the 2nd Si-N scission intermediate (Si nitride model cluster: Si(NHSiH3)2(OH)-NHSiH3, etchant: H3PO4, solvent: water) (3 further explicit waters, etchant at 1 mol/L, associative path; at this point: adduct) was studied in B3LYP-D4/C-PCM, where its Si-N distance (bond to the leaving group) equals 1.973 Å. the first intermediate in the aqueous cleavage of the Si-N bond of SiF3-N(SiH3)2 (a cluster model of silicon nitride) by water (helped by H2PO4⁻) (3 further explicit waters, etchant at 1 mol/L, associative path; at this point: adduct) was studied in B3LYP-D4/C-PCM, where its Si-N distance (bond to the leaving group) equals 1.733 Å, its Si-O distance (new bond) equals 1.681 Å and its angle between the new bond and the bond to the leaving group equals 124 degrees. Within B3LYP-D4/C-PCM, the third transition state for Si–N bond breaking in silicon nitride wet etching by aqueous HF (cluster model Si(NH2)(OH)2-NHSiH3) (3 further explicit waters, etchant at 1 mol/L, associative path; at this point: 2 H transfers) is found to have a Si-N distance (bond to the leaving group) of 1.977 Å and a magnitude of the imaginary frequency of 798 cm-1. Within B3LYP-D4/C-PCM, the first transition state in the aqueous cleavage of the Si-N bond of Si(OSiH3)(NH2)2-NHSiH3 (a cluster model of silicon oxynitride) by H3PO4 (3 further explicit waters, etchant at 1 mol/L, associative path; at this point: Si-O forms) is found to have a Si-N distance (bond to the leaving group) of 1.700 Å, a magnitude of the imaginary frequency of 56 cm-1, a Si-O distance (forming bond) of 2.429 Å and an angle between the forming bond and the bond to the leaving group of 77 degrees. Within B3LYP-D4/C-PCM, the fifth transition state in the aqueous cleavage of the Si-N bond of SiF3-NHSiH3 (a cluster model of silicon nitride) by water (helped by H2SO4) (3 further explicit waters, etchant at 1 mol/L, its parts already together, associative path; at this point: Si-O breaks and H transfer) is found to have a Si-N distance (bond to the leaving group) of 1.929 Å and a magnitude of the imaginary frequency of 57 cm-1. the third transition state in the aqueous cleavage of the Si-N bond of SiF3-NH2 (a cluster model of silicon nitride) by acid hydrolysis with H3O⁺ (3 further explicit waters, etchant at 1 mol/L, associative path; at this point: H transfer) was studied in B3LYP-D4/C-PCM (remark: a structure keeps a stray imaginary mode), where its Si-N distance (bond to the leaving group) equals 1.926 Å and its magnitude of the imaginary frequency equals 454 cm-1. Within B3LYP-D4/C-PCM, the transition state of the first step of aqueous silicon–nitrogen bond cleavage by OH⁻ in the silicon nitride model compound Si(NH2)2(OH)–NHSiH3 (3 further explicit waters, etchant at 1 mol/L, associative path; at this point: Si-O forms) is found to have a Si-N distance (bond to the leaving group) of 1.757 Å, a magnitude of the imaginary frequency of 154 cm-1, a Si-O distance (forming bond) of 2.429 Å and an angle between the forming bond and the bond to the leaving group of 175 degrees. the second transition state in the aqueous cleavage of the Si-N bond of Si(NHSiH3)2(NH2)-NHSiH3 (a cluster model of silicon nitride) by HF with H3O⁺ (3 further explicit waters, etchant at 1 mol/L, its parts already together, associative path; at this point: H transfer) was studied in B3LYP-D4/C-PCM, where its Si-N distance (bond to the leaving group) equals 1.809 Å and its magnitude of the imaginary frequency equals 878 cm-1. Within B3LYP-D4/C-PCM, the third intermediate in the aqueous cleavage of the Si-N bond of Si(NH2)3-NHSi(OH)3 (a cluster model of silicon nitride) by acid hydrolysis with H3O⁺ (3 further explicit waters, etchant at 1 mol/L, associative path; at this point: adduct) is found to have a Si-N distance (bond to the leaving group) of 1.736 Å, a Si-O distance (new bond) of 1.669 Å and an angle between the new bond and the bond to the leaving group of 119 degrees. Within ωB97X-D3(BJ), the transition state of the gas-phase reaction Si(CH3)3(N(CH3)2) + Si(NH2)(OSiH3)3 → Si(CH3)3(NH2) + Si(OSiH3)3(N(CH3)2) (singlet path; second reactant: a molecular model of an amino group on oxide; surface modeled: silicon oxynitride) is found to have a Si-N distance (longer forming bond) of 2.00 Å and a Si-N Mayer bond order (longer forming bond) of 0.69. Within B3LYP-D4/C-PCM, the fourth transition state in the aqueous cleavage of the Si-N bond of Si(OSiH3)(NH2)2-NHSiH3 (a cluster model of silicon oxynitride) by HF2⁻ (3 further explicit waters, etchant at 1 mol/L, associative path; at this point: Si-N breaks) is found to have a Si-N distance (bond to the leaving group) of 2.489 Å and a magnitude of the imaginary frequency of 148 cm-1. Within B3LYP-D4/C-PCM, the fourth transition state in the aqueous cleavage of the Si-N bond of Si(NHSiH3)2(NH2)-NHSiH3 (a cluster model of silicon nitride) by HF2⁻ (3 further explicit waters, etchant at 1 mol/L, associative path; at this point: Si-N breaks) is found to have a Si-N distance (bond to the leaving group) of 2.511 Å and a magnitude of the imaginary frequency of 121 cm-1. Within ωB97X-D3(BJ), the product complex of the gas-phase reaction C6H5NH2 + Si(OH)3(Si(OH)3) → SiH(OH)3 + Si(OH)3(NHC6H5) (singlet; second reactant: a molecular model of an oxygen vacancy, which is an Si-Si bond; surface modeled: silica) is found to have a Si-N distance (bond that the reaction forms) of 1.72 Å and a Si-N Mayer bond order (bond that the reaction forms) of 1.10. Within B3LYP-D4/C-PCM, the second transition state in the aqueous cleavage of the Si-N bond of Si(NH2)3-N(SiH3)2 (a cluster model of silicon nitride) by HF2⁻ with NH4⁺ (3 further explicit waters, etchant at 1 mol/L, its parts already together, associative path; at this point: 2 H transfers) is found to have a Si-N distance (bond to the leaving group) of 1.750 Å and a magnitude of the imaginary frequency of 354 cm-1. Within B3LYP-D4/C-PCM, the second transition state in the aqueous cleavage of the Si-N bond of Si(NHSiH3)2(NH2)-NHSiH3 (a cluster model of silicon nitride) by F⁻ (3 further explicit waters, etchant at 1 mol/L, associative path; at this point: H transfer) is found to have a Si-N distance (bond to the leaving group) of 1.953 Å and a magnitude of the imaginary frequency of 644 cm-1. the third transition state for Si–N bond breaking in silicon nitride wet etching by aqueous H3PO4 (cluster model Si(NH2)2F-NHSiH3) (1 further explicit water, etchant at 1 mol/L, associative path; at this point: Si-O forms) was studied in B3LYP-D4/C-PCM, where its Si-N distance (bond to the leaving group) equals 1.702 Å, its magnitude of the imaginary frequency equals 72 cm-1, its Si-O distance (forming bond) equals 3.025 Å and its angle between the forming bond and the bond to the leaving group equals 174 degrees. Within B3LYP-D4/C-PCM, the third transition state for H3PO4-assisted hydrolysis of the Si–N bond in the silicon nitride cluster model Si(NH2)2(OH)-NHSiH3 in aqueous solution (3 further explicit waters, etchant at 1 mol/L, associative path; at this point: Si-O forms) is found to have a Si-N distance (bond to the leaving group) of 1.717 Å, a magnitude of the imaginary frequency of 95 cm-1, a Si-O distance (forming bond) of 2.879 Å and an angle between the forming bond and the bond to the leaving group of 174 degrees. Within B3LYP-D4/C-PCM, the second reaction intermediate for cleavage of the Si–N bond in Si(NH2)2F-NHSiH3 (silicon nitride cluster model) by OH⁻ in aqueous solution (2 further explicit waters, etchant at 1 mol/L, associative path; at this point: adduct) is found to have a Si-N distance (bond to the leaving group) of 2.179 Å, a Si-O distance (new bond) of 1.651 Å and an angle between the new bond and the bond to the leaving group of 87 degrees. the third intermediate in the aqueous cleavage of the Si-N bond of Si(NHSiH3)2F-NHSiH3 (a cluster model of silicon nitride) by H3PO4 (3 further explicit waters, etchant at 1 mol/L, associative path; at this point: adduct) was studied in B3LYP-D4/C-PCM, where its Si-N distance (bond to the leaving group) equals 1.886 Å, its Si-O distance (new bond) equals 1.809 Å and its angle between the new bond and the bond to the leaving group equals 89 degrees. Within B3LYP-D4/C-PCM, the third transition state in the aqueous cleavage of the Si-N bond of Si(NH2)3-N(SiH3)2 (a cluster model of silicon nitride) by HF2⁻ with NH4⁺ (3 further explicit waters, etchant at 1 mol/L, its parts already together, associative path; at this point: Si-F forms) is found to have a Si-N distance (bond to the leaving group) of 1.771 Å, a magnitude of the imaginary frequency of 104 cm-1, a Si-F distance (forming bond) of 2.447 Å and an angle between the forming bond and the bond to the leaving group of 173 degrees. Within B3LYP-D4/C-PCM, the second TS on the Si-N cleavage pathway for the reaction between HF2⁻ and the silicon nitride model cluster Si(OH)3-NH2 (solvent: water) (3 further explicit waters, etchant at 1 mol/L, associative path; at this point: Si-N breaks) is found to have a Si-N distance (bond to the leaving group) of 2.556 Å and a magnitude of the imaginary frequency of 72 cm-1. Within B3LYP-D4/C-PCM, the second intermediate in the aqueous cleavage of the Si-N bond of Si(NH2)3-NH2 (a cluster model of silicon nitride) by water (helped by H2PO4⁻) (3 further explicit waters, etchant at 1 mol/L, associative path; at this point: adduct) is found to have a Si-N distance (bond to the leaving group) of 1.945 Å, a Si-O distance (new bond) of 1.661 Å and an angle between the new bond and the bond to the leaving group of 91 degrees. Within B3LYP-D4/C-PCM, the first transition state in the aqueous cleavage of the Si-N bond of Si(NH2)2F-NHSiH3 (a cluster model of silicon nitride) by HF with HCl (3 further explicit waters, etchant at 1 mol/L, its parts already together, associative path; at this point: Si-F forms and H transfer) is found to have a Si-N distance (bond to the leaving group) of 1.689 Å, a magnitude of the imaginary frequency of 133 cm-1, a Si-F distance (forming bond) of 2.560 Å and an angle between the forming bond and the bond to the leaving group of 80 degrees. Within B3LYP-D4/C-PCM, the second transition state in the aqueous cleavage of the Si-N bond of Si(NHSiH3)(OH)2-NHSiH3 (a cluster model of silicon nitride) by F⁻ (3 further explicit waters, etchant at 1 mol/L, associative path; at this point: H transfer) is found to have a Si-N distance (bond to the leaving group) of 1.905 Å and a magnitude of the imaginary frequency of 950 cm-1. Within B3LYP-D4/C-PCM, the second transition state in the aqueous cleavage of the Si-N bond of Si(NH2)2-NH in the ring Si(NH2)2NH(SiH2NH)3 (a cluster model of silicon nitride) by HF (3 further explicit waters, etchant at 1 mol/L, associative path; at this point: 2 H transfers) is found to have a Si-N distance (bond to the leaving group) of 1.857 Å and a magnitude of the imaginary frequency of 849 cm-1. the first transition state in the aqueous cleavage of the Si-N bond of Si(NH2)F2-NH2 (a cluster model of silicon nitride) by water (3 further explicit waters, in pure water, associative path; at this point: Si-O forms) was studied in B3LYP-D4/C-PCM, where its Si-N distance (bond to the leaving group) equals 1.695 Å, its magnitude of the imaginary frequency equals 42 cm-1, its Si-O distance (forming bond) equals 3.097 Å and its angle between the forming bond and the bond to the leaving group equals 70 degrees. the second reaction intermediate for cleavage of the Si–N bond in SiF3-NHSiH3 (silicon nitride cluster model) by H2F3⁻ in aqueous solution (3 further explicit waters, etchant at 1 mol/L, associative path; at this point: adduct) was studied in B3LYP-D4/C-PCM, where its Si-N distance (bond to the leaving group) equals 1.905 Å. the fourth transition state in the aqueous cleavage of the Si-N bond of Si(OH)3-NH2 (a cluster model of silicon nitride) by F⁻ (1 further explicit water, etchant at 1 mol/L, associative path; at this point: Si-N breaks) was studied in B3LYP-D4/C-PCM, where its Si-N distance (bond to the leaving group) equals 2.371 Å and its magnitude of the imaginary frequency equals 172 cm-1. Within B3LYP-D4/C-PCM, the second intermediate in the aqueous cleavage of the Si-N bond of Si(NH2)3-NHSiH3 (a cluster model of silicon nitride) by acetic acid (3 further explicit waters, etchant at 1 mol/L, associative path; at this point: adduct) is found to have a Si-N distance (bond to the leaving group) of 1.762 Å, a Si-O distance (new bond) of 1.659 Å and an angle between the new bond and the bond to the leaving group of 114 degrees. the intermediate in the aqueous cleavage of the Si-N bond of Si(OH)3-NHSiH3 (a cluster model of silicon nitride) by F⁻ (no further explicit waters, etchant at 1 mol/L, associative path; at this point: adduct) was studied in B3LYP-D4/C-PCM, where its Si-N distance (bond to the leaving group) equals 1.741 Å, its Si-F distance (new bond) equals 1.806 Å and its angle between the new bond and the bond to the leaving group equals 87 degrees. Within B3LYP-D4/C-PCM, the intermediate in the aqueous cleavage of the Si-N bond of Si(NH2)2F-NHSiH3 (a cluster model of silicon nitride) by F⁻ (no further explicit waters, etchant at 1 mol/L, associative path; at this point: adduct) is found to have a Si-N distance (bond to the leaving group) of 1.759 Å. Within B3LYP-D4/C-PCM, the second transition state in the aqueous cleavage of the Si-N bond of Si(NH2)3-N(CH3)2 (a cluster model of SiCN) by OH⁻ (3 further explicit waters, etchant at 1 mol/L, associative path; at this point: H transfer) is found to have a Si-N distance (bond to the leaving group) of 1.967 Å and a magnitude of the imaginary frequency of 992 cm-1.